First-principles data

tetragonal Ag2CaGaS4 [I-42m] by OFR2 -> near-Fermi-level density of states (DOS, window half-width ≈ 0.4 eV) 0.238 states/eV per atom
trigonal C6Ta3TiV2 [P3m1], Ge incorporated on the C sublattice (site 2 of 6), 1 out of 24 by MS1 (remark: doubtful: the cells may differ in a second way, such as a distortion that only some of them made, so their differences needn't come from the stated change) -> near-Fermi-level density of states (DOS, window half-width ≈ 0.4 eV) 0.364 states/eV per atom
tetragonal Mg2Pd9W [P4/mmm], neutral W-on-Mg antisite defect, 48-site supercell by r²SCAN -> near-Fermi-level density of states (DOS, window half-width ≈ 0.4 eV) 0.472 states/eV per atom
trigonal NiPd7Pt4 [P-3m1], Co incorporated on the Pd sublattice (site 3 of 4), 14.3% Co substitution by optB88-vdW -> near-Fermi-level density of states (DOS, window half-width ≈ 0.4 eV) 1.610 states/eV per atom, electron spin polarization in an energy window around EF -15.51 %, net spin magnetic moment per cell 3.185 μB, maximum site-projected spin moment 1.864 μB
hexagonal Co6NbTi [P-6m2] by optPBE-vdW -> near-Fermi-level density of states (DOS, window half-width ≈ 0.4 eV) 1.300 states/eV per atom
tetragonal RuTaTiW [P4mm] by vdW-DF3-opt2 -> near-Fermi-level density of states (DOS, window half-width ≈ 0.4 eV) 0.589 states/eV per atom
monoclinic Fe2Ta2TiV [C2/m] by HSE06 -> near-Fermi-level density of states (DOS, window half-width ≈ 0.4 eV) 0.505 states/eV per atom, G_VRH 95.96 GPa, modulus of elasticity (Hill average) 251.9 GPa, Voigt-Reuss-Hill Poisson ratio ν_VRH 0.312, isotropic aggregate VP 5.582 km s⁻¹, isotropic aggregate VS 2.917 km s⁻¹
monoclinic CdPd5 [C2/m] by AM05 -> near-Fermi-level density of states (DOS, window half-width ≈ 0.4 eV) 1.242 states/eV per atom